First-principles data

Task: estimate the HSE06 result for Mg2Pt3Si (R-3m).
Answer: electronic density of states near the Fermi level (within about 0.4 eV) 0.203 states/eV per atom

Q: What does SOGGA give for the (11-20) AuInSb surface (P3m1) (d_slab = 10.1 Å) (remark: doubtful: it includes the strain energy of another functional's geometry)?
A: The surface energy γ is 0.7 J/m².

Task: estimate the rVV10 result for a Sn dopant on an As site (Sn_As) in ScAsS3 (Pnma) (1 of 8 replaced) (remark: doubtful: the moment doesn't fit the electron count, so bands are partly filled on this k-mesh).
Answer: calculated maximum bandgap in the neighbourhood of the Fermi energy 0.497 eV and calculated E_gap (HOMO-LUMO) 0.000 eV

Task: estimate the r²SCAN+rVV10 result for a neutral missing Bi atom (v_Bi) (site 4 of 4) in GeBi4S7 (Cm) (supercell of 36 atoms).
Answer: cell spin magnetic moment 1 μ_B and highest spin magnetic moment among all atomic sites 0.196 μ_B